Simulation summary

| formula | system | functional | remark | transition level above valence band of 4H-SiC (+1/-1) [eV] |
|---|---|---|---|---|
| near-interfacial interstitial H in a stack of nitrided SiO2 on the polar faces of 4H-SiC | Si-face 4H-SiC(0001) with nitrided SiO2, in the amorphous SiO2 3.5 Å from interface 1, coordinated to 1 O at charge +1 and 1 Si at charge -1 | HISS | one site in one model; its depth differs with its charge; the same calculation in HSE06 missed its lab check | 2.73 |